[DFT (r2SCAN)] lead polonide (PbPo) (space group Fm-3m, No. 225), neutral antisite Po on the Pb sublattice, 32 atoms/cell: average displacement of first-nearest-neighbor atoms away from the defect site = 0.018 angstrom, maximum host-atom displacement = 0.018 angstrom
[DFT (r2SCAN)] NbFe8Al3 (space group P3m1, No. 156), neutral Fe vacancy (site 4 of 4), 36 atoms/cell: average displacement of first-nearest-neighbor atoms away from the defect site = -0.036 angstrom, maximum host-atom displacement = 0.342 angstrom